According to DFT-HSE06, the (1 0 0) Ti5IrGa2 surface in No. 139 (11.3 Å thick film) has a calculated electronic band gap of 0.00 eV.
At the TASK level, KHSe3 in P-1 shows a calculated electronic band gap of 1.33 eV.